{"formula": "Sn segregated at the Σ5 (210)[001] symmetric tilt grain boundary in fcc Ir", "case": "substituting for Ir 1.9 Å from the boundary plane, one solute atom per 0.83 nm²", "xc": "r2SCAN", "remark": "this method missed its lab check", "E_seg relative to a substitutional site in bulk Ir (negative if bound) [eV]": -0.74}